Computed values

Crystal, Space group, Method, Compression modulus [GPa], experiment
cubic distrontium silicide, -, DFT-r2SCAN, 31, -
hafnium germanate, Cmmm, SevenNet-0 (machine-learned potential), 206, HfGeO4 (I41/a): bulk modulus = 242 GPa
PtCo3Ti2Si2, Pm, PET-OMat-S (machine-learned potential), 159, -
NiCo₂Fe₃, P3̄m1, EAM (force field), 168, -
rock salt indium phosphide, -, PBE+D3(BJ), 83, "bulk modulus = 130 GPa (6-coordinate, high-pressure phase)"
zinc blende Si₀.₅Sn₀.₅, -, DFT-r2SCAN, 64, -
zinc blende aluminum phosphide, F4̄3m, WC, 87, bulk modulus = 95 GPa
Ge2Si, C2/m, GFN1-xTB (tight binding), 74, -